DFT results

r2SCAN+D4 gives epsilon-indium monoselenide (P-6m2) a volume of 29.8 Å³/atom.
PBEsol predicts that inverse spinel Mg2TiO4 (Imma) has a wavenumber of the lowest-lying optical phonon at the Brillouin zone centre (negative if imaginary) of -60.49 1/cm.
r2SCAN predicts that MoNbAl2 (P4/mmm) (on the lattice of TiNbAl2) (remark: doubtful) has a mean Fermi speed of 5.143 10⁵ m/s.
rVV10 predicts that InSiTe2S (C2) has a modulus of rigidity (Hill average) of 14.11 GPa, a Young's modulus (Voigt–Reuss–Hill average) of 36.35 GPa, a frequency of the highest optical mode at Γ in the computed cell of 495.8 1/cm, a formation energy referenced to the P-31m phases of InSiTe3 and InSiS3 of 9.925 meV per atom and a ν (Hill average) of 0.288.
r2SCAN predicts that Ba2CaAu (P4/mmm) (on the lattice of Ba2SrAu) has a basal-plane ρλ of 18.32 10⁻¹⁶ Ω m² and a ρ_0 × λ (∥ c) of 26.10 10⁻¹⁶ Ω m².
BLYP predicts that RuPtP (F-43m) (remark: without LO-TO splitting) has a maximum zone-center phonon frequency (no LO-TO splitting) of 267 1/cm.
CHGNet 0.3.0 (machine-learned potential) gives SrZnCdF6 (P312) (+2% biaxial strain in the (0001) plane) a volume of 16.3 Å³/atom.
HSE06 predicts that MgFeF6 (R-3) (+2.4% biaxial strain in the (0001) plane, other dimensions held) has a maximum atom-resolved spin moment of 3.579 Bohr magnetons.
r2SCAN+SOC predicts that Ti3C2 (P-3m1) has an average DOS within approximately ±0.2 eV of the Fermi level of 0.666 states/eV per atom.
PET-OMAD-S (machine-learned potential) gives Nb3Ru2Mo2 (R-3m) a volume of 15.6 Å³/atom.
MACE-MPA-0 (machine-learned potential) gives TiNb2Mo3 (Cmm2) (+3.6% biaxial strain in the (100) plane) an E(ε) − E(0) of 45.31 meV per atom and a ⟨σ_∥⟩ (tension positive) of 11.40 GPa.
r2SCAN gives Ba2ScSnO6 (Fm-3m) a lattice parameter a of 8.329 Å, a calculated density of 6.143 g/cm3 and an average nearest-neighbor distance of 2.244 Å.
GW (G₀W₀@r2SCAN) gives ordered Cd0.6Zn0.4S0.8Te0.2 (R3m) a calculated VBM–CBM gap of 1.36 eV.
r2SCAN+D3(BJ) predicts that Ca3SiO (Imma) (-1% biaxial strain in the (001) plane) has an E(ε) − E(0) of 2.018 meV per atom and a ⟨σ_∥⟩ (tension positive) of -1.606 GPa.
PBEsol gives Ta2NbMoP4 (P3m1) (remark: without LO-TO splitting) a maximum zone-center phonon frequency (no LO-TO splitting) of 425 1/cm.
HISS predicts that Mn2Co3In (Cmmm) has an average DOS within approximately ±0.2 eV of the Fermi level of 0.250 states/eV per atom, a spin polarisation in the vicinity of the Fermi level of -2.46 % and a maximum atom-resolved spin moment of 4.285 Bohr magnetons.